First-principles data

| formula | symmetry | system | method | remark | result |
|---|---|---|---|---|---|
| Mg₂CaAs₂ | P3̄m1 | cobalt at the magnesium position (Co_Mg) | r²SCAN with HSE06 band edges | - | N_unpaired (q = 0) 3; N_unpaired (q = -1) 2 |
| K-phase YSiO2N | C2/c | Zr on Y's site, site 4e at 0 0.01 0.25 | r²SCAN with HSE06 band edges | By its imaginary polar vibration the perfect crystal would distort at 0 K, and these numbers are for the undistorted form | N_unpaired (q = +1) 0.00; N_unpaired (q = 0) 1; N_unpaired (q = -1) 0.00; N_unpaired (q = -3) 0.00 |
| Ca2Ti3O8 | C2/m | Al on Ti's site, site 2a at 0 0 0 | r²SCAN with HSE06 band edges | further charges may be stable | N_unpaired (q = 0) 1; N_unpaired (q = -1) 0.00 |
| α-pentalithium aluminate | - | magnesium at the aluminum position (Mg_Al) | r²SCAN with HSE06 band edges | further charges may be stable | N_unpaired (q = 0) 1; N_unpaired (q = -1) 0.00 |
| YBiP₂O₈ | I4̄m2 | native yttrium interstitial (Yᵢ) | r²SCAN with HSE06 band edges | - | N_unpaired (q = +3) 0.00; N_unpaired (q = +2) 1; N_unpaired (q = +1) 0.00; N_unpaired (q = 0) 1; N_unpaired (q = -1) 0.00; N_unpaired (q = -3) 0.00 |
| rock-salt CdS | Fm-3m | Ni on Cd's site | r²SCAN with HSE06 band edges | - | N_unpaired (q = +2) 0.00; N_unpaired (q = +1) 1; N_unpaired (q = 0) 2 |
| YSbSe₃ | P2₁/m | fluorine at the selenium position (F_Se), Wyckoff position 2e at (0.1, 0.25, 0.66) | r²SCAN+rVV10 with HSE06 band edges | - | N_unpaired (q = +1) 0.00; N_unpaired (q = 0) 1; N_unpaired (q = -1) 0.00 |
| ordered Mg₀.₅Cd₀.₅Te | Pmn2₁ | indium at the cadmium position (In_Cd) | r²SCAN+rVV10 with HSE06 band edges | - | N_unpaired (q = +1) 0.00; N_unpaired (q = 0) 1; N_unpaired (q = -1) 0.00 |
| MgCN2 | R-3m | interstitial Mg | r²SCAN with HSE06 band edges | - | N_unpaired (q = +2) 0.00; N_unpaired (q = +1) 1; N_unpaired (q = 0) 0.00 |
| In₂CaF₈ | C2/m | fluorine vacancy (V_F), 4i position, fractional coordinates 0.19, 0, 0.81 | r²SCAN with HSE06 band edges | - | N_unpaired (q = +1) 0.00; N_unpaired (q = 0) 1; N_unpaired (q = -1) 0.00 |
| Ba2Cu2Cd2S5 | C2/m | S vacancy, site 2a at 0 0 0 | r²SCAN with HSE06 band edges | further charges may be stable | N_unpaired (q = +2) 0.00; N_unpaired (q = 0) 0.00; N_unpaired (q = -1) 1 |
| ordered In₀.₇₅Al₀.₂₅Sb | I4̄2m | antimony antisite on the aluminum site (Sb_Al) | r²SCAN+rVV10 with HSE06 band edges | - | N_unpaired (q = +2) 0.00; N_unpaired (q = +1) 1; N_unpaired (q = 0) 0.00 |
| MgTe | F-43m | Zn on Mg's site | r²SCAN+rVV10 with HSE06 band edges | - | N_unpaired (q = +1) 1; N_unpaired (q = 0) 0.00 |
| barium trisulfide | P4̄2₁m | hydrogen interstitial (Hᵢ) | r²SCAN+rVV10 with HSE06 band edges | - | N_unpaired (q = +1) 0.00; N_unpaired (q = 0) 1; N_unpaired (q = -1) 0.00 |
| double perovskite barium indium niobate | - | magnesium at the indium position (Mg_In) | r²SCAN with HSE06 band edges | - | N_unpaired (q = +2) 1; N_unpaired (q = +1) 0.00; N_unpaired (q = -1) 0.00 |
| Al₄BaO₇ | Pnma | nitrogen at the oxygen position (N_O), on the 8d position, fractional coordinates 0.19, 0.53, 0.15 | r²SCAN with HSE06 band edges | - | N_unpaired (q = +3) 0.00; N_unpaired (q = +2) 1; N_unpaired (q = +1) 0.00; N_unpaired (q = 0) 1; N_unpaired (q = -1) 0.00 |